Calculated properties

## ScAg3AsPO8 (Cm, No. 8)
WC results
remark: doubtful: it includes the strain energy of another functional's geometry
excess enthalpy over a mechanical mixture of C2/m ScAg3As2O8 and C2/m ScAg3P2O8: 4.417 meV per atom